DFT results

Crystal, Space group, Theory, Result
orthorhombic TlBa2F7, #19, HSE, calculated min. direct gap 5.69 eV
monoclinic Ba3YPd4, #11, r²SCAN, magnetic moment per atom 0.00 μ_B/atom